Calculated properties

1. Ba₂ThSe₆ (I4₁/amd, tetragonal), ISPIN = 1: r2SCAN+rVV10 density 6.09 g/cm3, atomization energy per atom 4.80 eV per atom
2. ScMg4Au3 (Pbam): DFT (r2SCAN) magnetic moment 0.00 μB/atom
3. HfZrReTc₃ (R3m, rhombohedral): DFT (r2SCAN) incompressibility 241 GPa
4. Hf₂SnO₆ (Cmmm, orthorhombic): an optimally tuned hybrid (PBE-based, with a spin-orbit correction) computed difference between the minimum direct gap and the fundamental gap with the optimally tuned hybrid functional 0.00 eV